| Crystal | Space group | System | Theory | IP [eV] |
|---|---|---|---|---|
| HgZn2S3 | P3m1 | (11-20) surface, 5.8 Å film | DFT (r2SCAN) | 6.13 |